{"compound": "intralayer Mo interstitial in freestanding monolayer 2H-MoS2 under 4% biaxial tensile strain", "method": "hybrid DFT (HSE06)", "remark": "not checked against measurements", "formation enthalpy of the neutral defect with respect to bcc Mo [eV]": 2.79, "neutral defect formation energy (Mo-rich) [eV]": 2.79, "neutral defect formation energy (S-rich) [eV]": 5.56}
{"compound": "Co on W's site beside a vacancy of S in free-standing monolayer 2H-WS2", "method": "hybrid DFT (HSE06)", "remark": "a hybrid suits the metal reservoir poorly; not checked against measurements", "formation energy when neutral (from hcp Co, bcc W and α-S) [eV]": 5.67}
{"compound": "Bi_Se in free-standing monolayer 2H-WSe2", "method": "rev-vdW-DF2", "remark": "a lower bound, as the guest's own compounds aren't counted; not checked against measurements", "E_form (neutral, W-rich, solid Bi reservoir) [eV]": 1.70, "E_form (neutral, Se-rich, solid Bi reservoir) [eV]": 2.44}
{"compound": "Re on B's site in free-standing monolayer h-BN", "method": "hybrid DFT (HSE06)", "remark": "depends on the cell's size; a hybrid suits the metal reservoir poorly; a lower bound, as the guest's own compounds aren't counted; not checked against measurements", "zero-charge defect formation energy, boron-rich growth conditions, bulk hcp Re as reference phase [eV]": 8.67, "zero-charge defect formation energy, nitrogen-rich growth conditions, bulk hcp Re as reference phase [eV]": 6.00}
{"compound": "vanadium substituting for Mo next to a vacancy of Te in an isolated, free-standing 2H-MoTe2 monolayer", "method": "hybrid DFT (HSE06)", "remark": "a hybrid suits the metal reservoir poorly; a lower bound, as the guest's own compounds aren't counted; not checked against measurements", "formation energy at q = 0 under molybdenum-rich conditions with body-centered cubic vanadium as the V source [eV]": 1.72, "formation energy at q = 0 under tellurium-rich conditions with body-centered cubic vanadium as the V source [eV]": 1.22}
{"compound": "substitutional P on the Se site in freestanding InSe monolayer", "method": "hybrid DFT (HSE06)", "remark": "not checked against measurements", "formation energy when neutral (from black P and solid Se) [eV]": 2.05}
{"compound": "substitutional Sn on the Si site in freestanding MoSi2N4 monolayer", "method": "r²SCAN+rVV10", "remark": "not checked against measurements", "formation energy when neutral (from α-Sn and diamond-structure Si) [eV]": 4.30}
{"compound": "Te_Se in free-standing monolayer 2H-MoSe2", "method": "r²SCAN+rVV10", "remark": "a lower bound, as the guest's own compounds aren't counted; not checked against measurements", "E_form (neutral, Mo-rich, solid Te reservoir) [eV]": -0.28, "E_form (neutral, Se-rich, solid Te reservoir) [eV]": 0.75}